{"formula": "low-density a-InGaZnO4 (ρ = 5.53 g/cm³)", "case": "Ga atom (neighbours O at 1.84, 1.89, 2.03 and 2.09 Å; H at 1.62 Å; nearest metal Zn at 2.80 Å; 1.62 Å from the defect) at interstitial H (charge -1; as H on metal; nearest metals Ga at 1.6 Å, Zn at 2.0 Å, Ga at 2.6 Å, Zn at 3.1 Å and In at 3.2 Å)", "xc": "r2SCAN meta-GGA", "remark": "not checked against measurements; a learned potential made the glass; usually not the lowest form at this charge; without the cell's charged background, about 0.2 eV higher per unit of positive charge; with the core hole its sign may differ", "initial-state Ga 1s core-level binding energy shift relative to the Ga average in the defect-free film [eV]": -0.16, "initial-state chemical shift of the Ga 1s XPS binding energy from the same atom's defect-free value [eV]": -0.33}